Computed values

1. Ac2Fe2Ge2C (C2/m): r²SCAN mean Bader basin volume (Ac) 25.4 Å³, mean Bader basin volume (Fe) 14.3 Å³, mean Bader basin volume (Ge) 25.8 Å³, mean Bader basin volume (C) 14.8 Å³
2. Nd3CuGeSe7 (P63): r2SCAN+rVV10 mean Bader charge (Nd) 1.88 e, mean Bader charge (Cu) 0.28 e, mean Bader charge (Ge) 1.04 e, mean Bader charge (Se) -1.00 e